Within DFT (PBEsol), ScInN$_2$ (No. 166) (+1% biaxial strain in the (0001) plane, other dimensions held) is found to have a strain energy per atom of 3.529 meV per atom and a mean in-plane stress σ$_∥$ (positive = tensile) of 4.606 GPa.
CdZn$_2$S$_2$Se (No. 156) (+2.4% biaxial strain in the (0001) plane, other dimensions held) was studied in Stillinger-Weber (force field), where its strain energy per atom equals 14.04 meV per atom and its mean in-plane stress σ$_∥$ (positive = tensile) equals 4.088 GPa.
Within DFT (PBE), NaLiNb$_2$O$_6$ (No. 146) (+1% biaxial strain in the (10-10) plane) is found to have a strain energy per atom of 1.052 meV per atom and a mean in-plane stress σ$_∥$ (positive = tensile) of 1.678 GPa.
C14 Laves phase NbFe$_2$ (No. 194) (-1.5% biaxial strain in the (0001) plane) was studied in MEAM (force field), where its strain energy per atom equals 5.098 meV per atom and its mean in-plane stress σ$_∥$ (positive = tensile) equals -4.123 GPa.
Within DFT (PBE), cubic BaZrO$_3$ (No. 221) (+1% biaxial strain in the (111) plane) is found to have a strain energy per atom of 2.585 meV per atom and a mean in-plane stress σ$_∥$ (positive = tensile) of 2.859 GPa.
Within CHGNet 0.3.0 (machine-learned potential), a 2D form of CuCl$_2$ (+0.5% biaxial strain in its plane) is found to have a strain energy per atom of 0.202 meV per atom and an average in-plane stress σ$_{2D}$ (+ tensile, − compressive) of 0.167 N/m.
Al$_7$P$_3$As$_2$Sb$_2$ (No. 160) (-3% biaxial strain in the (0001) plane) was studied in DFT (PBEsol), where its strain energy per atom equals 20.46 meV per atom and its mean in-plane stress σ$_∥$ (positive = tensile) equals -4.345 GPa.
Within SevenNet-0 (machine-learned potential), NaMnP (P4/nmm) (-0.5% biaxial strain in the (100) plane) is found to have a strain energy per atom of 0.210 meV per atom and a mean in-plane stress σ$_∥$ (positive = tensile) of -0.402 GPa.